With PBEsol on HSE06 geometries, we obtain for F on C's site next to interstitial N in 4H-SiC in P63mc (4H polytype, charge +1, spin 1/2, on the hexagonal site of C, about Cs symmetry, nucleus: F with 1 Si at 1.62 Å, part of the defect, 1.96 Å from the atom with the most spin) (remark: a lower, rearranged state exists; in a test radical the isotropic part was over 25% off the all-electron value) an isotropic ¹⁹F hyperfine coupling a of 409 MHz and an axial ¹⁹F hyperfine coupling b (A∥ = a + 2b) of 160 MHz.
With PBEsol on HSE06 geometries, we obtain for the F_{O} defect in theta-aluminum(III) oxide in C2/m (charge 0, spin 1/2, on the O site with 3 Al at a mean 1.79 Å, about Cs symmetry, nucleus: F with 3 Al at 1.81 to 1.98 Å, part of the defect, 1.97 Å from the atom with the most spin) (remark: this charge is never the stable one; in a test radical the isotropic part was over 25% off the all-electron value) an isotropic ¹⁹F hyperfine coupling a of 1701 MHz and an axial ¹⁹F hyperfine coupling b (A∥ = a + 2b) of 103 MHz.
With PBEsol on HSE06 geometries, we obtain for C on O's site next to F on O's site in monoclinic HfO2 in P21/c (charge 0, spin 1/2, on the O site with 4 Hf at a mean 2.20 Å and the O site with 3 Hf at a mean 2.08 Å, about C1 symmetry, nucleus: F with 3 Hf at 2.10 to 2.34 Å, part of the defect, 2.63 Å from the atom with the most spin) (remark: this charge is never the stable one; in a test radical the isotropic part was over 25% off the all-electron value) an isotropic ¹⁹F hyperfine coupling a of -10.4 MHz and an axial ¹⁹F hyperfine coupling b (A∥ = a + 2b) of 3.85 MHz.
With PBEsol on HSE06 geometries, we obtain for F on O's site next to P on Si's site in alpha-quartz SiO2 in P3221 (charge +1, spin 1/2, about C1 symmetry, nucleus: F with 1 Si at 1.59 Å, part of the defect, 2.87 Å from the atom with the most spin) (remark: this charge is never the stable one; in a test radical the isotropic part was over 25% off the all-electron value) an isotropic ¹⁹F hyperfine coupling a of 21.0 MHz and an axial ¹⁹F hyperfine coupling b (A∥ = a + 2b) of 3.09 MHz.
Calculations on Sn on Ga's site next to interstitial F in InGaZnO4 in P2/m (Ga and Zn ordered in rows, charge +1, spin 1/2, about Cs symmetry, nucleus: F with 2 Zn at 1.95 Å and 1 Sn at 2.07 Å, part of the defect, 2.29 Å from the atom with the most spin) with r2SCAN on HSE06 geometries (remark: in a test radical the isotropic part was over 25% off the all-electron value) yield an isotropic ¹⁹F hyperfine coupling a of 106 MHz and an axial ¹⁹F hyperfine coupling b (A∥ = a + 2b) of 48.1 MHz.
With r2SCAN on HSE06 geometries, we obtain for the Fᵢ–F_{O} center in cubic diindium trioxide (charge +1, spin 1/2, about C1 symmetry, nucleus: F with 3 In at 2.16 to 2.31 Å, 1 O at 2.39 Å and 1 F at 2.41 Å, part of the defect, 2.39 Å from the atom with the most spin) (remark: in a test radical the isotropic part was over 25% off the all-electron value) an isotropic ¹⁹F hyperfine coupling a of 24.8 MHz and an axial ¹⁹F hyperfine coupling b (A∥ = a + 2b) of 68.0 MHz.